Calculated properties

Within PBE, Au1 Pt1 Sn8 [C222] (under biaxial strain of +1.2% in the (010) plane) is found to have an E_strain of 1.939 meV per atom and a direction-averaged in-plane stress σip (positive for tension) of 1.153 GPa.

thortveitite (Sc2Si2O7) [C2/m] (+2% biaxial strain in the (001) plane) was studied in PET-OMat-S+D3(BJ) (machine-learned potential), where its E_strain equals 6.428 meV per atom and its direction-averaged in-plane stress σip (positive for tension) equals 4.350 GPa.

3R-ScCuO2 (uniaxial strain ε = +1.2% along [0001]) was studied in PET-OMAD-S (machine-learned potential), where its E_strain equals 1.686 meV per atom and its stress along the uniaxial loading direction (positive for tension) equals 3.554 GPa.

Within GFN1-xTB (tight binding), Ga1 In1 P2 [P3m1] (uniaxial strain ε = +2% along [0001]) is found to have an E_strain of 3.768 meV per atom and a stress along the uniaxial loading direction (positive for tension) of 2.497 GPa.

Within PBEsol, Al1 N4 Sc3 [Pmmm] (under biaxial strain of +1.5% in the (100) plane) is found to have an E_strain of 7.023 meV per atom and a direction-averaged in-plane stress σip (positive for tension) of 7.247 GPa.

disodium carbonate [C2/m] (under biaxial strain of -1% in the (010) plane) was studied in PBEsol, where its E_strain equals 0.849 meV per atom and its direction-averaged in-plane stress σip (positive for tension) equals -0.936 GPa.

Within MACE-MPA-0 (machine-learned potential), calcite-type gallium orthoborate (under biaxial strain of +3% in the (0001) plane, other dimensions fixed) is found to have an E_strain of 24.66 meV per atom and a direction-averaged in-plane stress σip (positive for tension) of 13.60 GPa.

Hf1 S6 Zr2 [P-3m1] (under biaxial strain of -4.5% in the (0001) plane, other dimensions fixed) was studied in LDA, where its E_strain equals 86.37 meV per atom and its direction-averaged in-plane stress σip (positive for tension) equals -19.23 GPa.